With PBEsol, we obtain for GeSi2N4 (Cc) ((001)-plane biaxial strain: -1.5%) an electron effective mass of 0.69 m₀.
Calculations on Hf2P3I3 (Pm) with r2SCAN+D3(BJ) yield a cell parameter a of 6.068 Å, a lattice parameter b of 3.820 Å, a c-axis lattice parameter of 9.248 Å, a crystallographic density D_x of 6.461 g/cm3, a mean nearest-neighbour (NN) spacing of 2.614 Å and a ∠(a, c) of the conventional cell of 95.21 °.
Calculations on Al2PAs (R3m) (+3.6% shear strain between [0001] and [1-100]) with BLYP yield an energy relative to the unstrained structure of 3.653 meV atom⁻¹ and a σ_shear of 1.403 GPa.
With PET-MAD-S 1.6 (machine-learned potential), we obtain for GaAlAsSb (P3m1) ((0001)-plane biaxial strain: -1%) an energy relative to the unstrained structure of 2.048 meV atom⁻¹ and an average in-plane normal stress (+ tensile, − compressive) of -1.277 GPa.
With PBE, we obtain for TiSiC2 (R3m) (remark: doubtful) a directionally averaged hole effective mass (harmonic mean) of 1.423 m₀.
Calculations on Cs2LiInCl6 (P4/mmm) ((001)-plane biaxial strain: -1.6%) with HSE06@PBE yield a calculated lowest direct band-gap energy E_dir of 2.508 eV.
Calculations on Pb2AlBiO6 (Fm-3m) with r2SCAN yield a cell parameter a of 7.999 Å, a crystallographic density D_x of 9.686 g/cm3, a mean nearest-neighbour (NN) spacing of 2.114 Å, a smallest first-neighbour distance of lead of 2.829 Å and a maximum first-shell bond length around lead of 2.829 Å.
Calculations on MgCoO2 (Pmn21) with PBEsol yield a crystallographic density D_x of 4.136 g/cm3, a mean nearest-neighbour (NN) spacing of 1.953 Å, a cell parameter a of 3.242 Å, a lattice parameter b of 5.587 Å, a c-axis lattice parameter of 5.110 Å and an avg. NN distance at the Co site (4 neighbors) of 1.955 Å.